First-principles data

zinc-blende Si₀.₅Ge₀.₅ [F-43m], Oᵢ–Hᵢ, an ordered alloy, net spin 0 μB at charge +1 and 1 μB at charge 0, in a metastable form at charge +1; HISS (remark: one charge is never the lowest (negative U); this method missed its lab check); transition level above valence band (+1/0): 0.95 eV; transition level below conduction band (+1/0): 0.40 eV
beta-Ga2O3 [C2/m], C on O's site next to Mg on Ga's site, charge +2, spin 1/2, on the O site with 3 Ga at a mean 1.91 Å and the Ga site with 6 O at a mean 2.00 Å, about C1 symmetry, nucleus: Ga with 5 O at 1.88 to 2.05 Å, 2.49 Å from the atom with the most spin; DD-PBE0 on HSE06 geometries (remark: the isotropic part lacks core polarization); isotropic ⁶⁹Ga hyperfine coupling a: -36.8 MHz; axial ⁶⁹Ga hyperfine coupling b (A∥ = a + 2b): 6.65 MHz
the aqueous cleavage of the Ge-O bond of Ge(SiH3)3-OH (a cluster model of SiGe) by water, 3 further explicit waters, in pure water, direct path with no adduct; ωB97M-V/C-PCM//B3LYP-D4 (remark: this method missed its lab check); Gibbs energy barrier at 25 °C (largest rise from the reactants or any minimum reached first): 109.0 kJ/mol; log10 of the Eyring rate per bond in s⁻¹ (25 °C, in pure water): -6.3
aqueous-phase scission of the tin–oxygen bond in Sn(OH)₂F-OSn(OH)₃ (a molecular model for SnO₂) by H₂O₂ (whose oxygen–oxygen bond stays intact), 3 further explicit waters, etchant at 1 mol/L, a path on which the metal first binds the new group; PBE0-D3(BJ)/SMD//B3LYP-D4 (remark: this method missed its lab check; includes the metal's uptake of water; the metal may hold too few waters; forms with a further bridge, which can be much lower, were left out); Gibbs energy of the product complex relative to the separated reactants (25 °C): -51.1 kJ/mol
H-terminated Si(100)-(2×1) with one H per dimer atom, reaction Si-H* + Ge2H6 → Si-GeH3* + GeH4 (ligand exchange on a hydrogen-ended surface; GeH3 = germyl), 1.18 nm² cell; transition-state theory on r2SCAN+rVV10 (remark: not checked against measurements); log10 of the rate of crossing the barrier in s⁻¹ (from the gas at 1 Torr, per free site, 100 °C): -25.4; log10 of the rate of crossing the barrier in s⁻¹ (from the gas at 1 Torr, per free site, 200 °C): -19.6; log10 of the rate of crossing the barrier in s⁻¹ (from the gas at 1 Torr, per free site, 300 °C): -15.8; log10 of the rate of crossing the barrier in s⁻¹ (from the gas at 1 Torr, per free site, 400 °C): -13.1; log10 of the rate constant of crossing the barrier in s⁻¹ (from the adsorbed state, 100 °C): -18.3; log10 of the rate constant of crossing the barrier in s⁻¹ (from the adsorbed state, 200 °C): -11.7
amorphous Ga-Zn oxide (Ga:Zn = 2:1), O atom (bonded to 3 Ga; 2.77 Å from the defect) at an O vacancy holding one H (charge +1; as H on metal; the missing O was bonded to 2 Ga and 1 Zn; nearest metals Zn at 1.9 Å, Ga at 2.0 Å, Ga at 2.5 Å, Ga at 3.1 Å and Ga at 3.2 Å); HSE06 on r2SCAN geometries (remark: such values missed their lab check; a learned potential made the glass); quadrupole coupling C_Q of ¹⁷O: 6.86 MHz
third transition state in the aqueous cleavage of the B-O bond of BF2-OSi(OH)3 (a cluster model of borosilicate glass) by H3PO4 with H3O⁺, 3 further explicit waters, etchant at 1 mol/L, its parts already together, associative path; at this point: B-O breaks; B3LYP-D4/C-PCM; B-O distance (bond to the leaving group): 2.249 Å; magnitude of the imaginary frequency: 58 cm-1
borophosphosilicate glass with three B and two P to 14 Si (modelled as Si28B6P4O75), reaction Si-O + CH3OH → Si-OCH3 + H-O of one molecule with one Si-O bond, at one 1.6 Å bond picked as typical, with the attacked Si bonded to 4 O, and the leaving O to 2 Si at an angle of 138° to the bond; r2SCAN+rVV10 (remark: this method missed its lab check on reaction energies; the glass is a bond-switching model); free energy of reaction (each gas at 1 bar, 25 °C): 1.04 eV; free energy of reaction (each gas at 1 bar, 400 °C): 1.76 eV; free energy of reaction (each gas at 1 bar, 900 °C): 2.66 eV